HSEsol+SOC predicts that HfTaNbIr (space group F-43m) has a density of states N(E) averaged over approximately E_F ± 0.2 eV of 0.604 states/eV per atom and an average band velocity magnitude at E_F of 4.275 10⁵ m/s.
WC gives cubic perovskite BaNbO₃ (pressure: 10 GPa) a density of states N(E) averaged over approximately E_F ± 0.2 eV of 0.225 states/eV per atom.
MS-PBEl gives ScPt₂Zn (space group P4/mmm) a density of states N(E) averaged over approximately E_F ± 0.2 eV of 0.265 states/eV per atom and an average band velocity magnitude at E_F of 7.674 10⁵ m/s.
PBEsol gives V₅Mo₂ (space group I4/mmm) a density of states N(E) averaged over approximately E_F ± 0.2 eV of 1.182 states/eV per atom.
TPSS predicts that Nb₃Rh (space group Fm-3m) has a density of states N(E) averaged over approximately E_F ± 0.2 eV of 0.688 states/eV per atom.
PBEsol predicts that Ti₂Al (space group I4/mmm) has a density of states N(E) averaged over approximately E_F ± 0.2 eV of 0.658 states/eV per atom, an average band velocity magnitude at E_F of 3.147 10⁵ m/s, a direction-averaged Drude plasma frequency of 3.529 eV, a bare in-plane plasma frequency ω_p,ab of 4.179 eV, a bare c-axis plasma frequency ω_p,c of 1.554 eV and a product of resistivity and electron mean free path, averaged over directions of 15.16 10⁻¹⁶ Ω m².
mBEEF gives HfAuCu₄ (space group F-43m) (under biaxial strain of +1% in the (001) plane) a density of states N(E) averaged over approximately E_F ± 0.2 eV of 0.489 states/eV per atom.
r2SCAN gives PbGe₄ (space group R3m) (with the lattice vectors of SnGe₄) a density of states N(E) averaged over approximately E_F ± 0.2 eV of 0.078 states/eV per atom.
r2SCAN gives LaAu₂ZnGa₂ (space group P-3m1) a density of states N(E) averaged over approximately E_F ± 0.2 eV of 0.438 states/eV per atom, a direction-averaged Drude plasma frequency of 5.052 eV, a bare in-plane plasma frequency ω_p,ab of 5.508 eV, a bare c-axis plasma frequency ω_p,c of 3.989 eV, a product of resistivity and electron mean free path, averaged over directions of 13.16 10⁻¹⁶ Ω m² and a bulk resistivity × MFP, basal plane of 11.73 10⁻¹⁶ Ω m².
LDA predicts that CaZrP (space group P4/nmm) has a density of states N(E) averaged over approximately E_F ± 0.2 eV of 0.354 states/eV per atom.
vdW-DF-cx predicts that InBSb₂ (space group P-4m2) (-2% uniaxial strain parallel to [100]) has a density of states N(E) averaged over approximately E_F ± 0.2 eV of 0.124 states/eV per atom, a strain-induced change in total energy of 2.191 meV/atom and a uniaxial stress (tension positive) of -1.281 GPa.
LDA (VWN) predicts that Sc₂S (space group I4/mmm) has a density of states N(E) averaged over approximately E_F ± 0.2 eV of 0.816 states/eV per atom.
WC gives Zn₇Al (space group P-6m2) a density of states N(E) averaged over approximately E_F ± 0.2 eV of 0.260 states/eV per atom.
r2SCAN predicts that Ti₂W₂Ru (space group I4/mmm) has a density of states N(E) averaged over approximately E_F ± 0.2 eV of 0.570 states/eV per atom.
WC predicts that LaTi2GaC (space group P4/mmm) has a density of states N(E) averaged over approximately E_F ± 0.2 eV of 0.971 states/eV per atom, an electron spin polarization in an energy window around E_F of 8.11 % and a highest spin magnetic moment among all atomic sites of 0.103 μB.
r2SCAN+rVV10 predicts that RuPt (space group P-3m1) has a density of states N(E) averaged over approximately E_F ± 0.2 eV of 1.229 states/eV per atom and an average band velocity magnitude at E_F of 4.107 10⁵ m/s.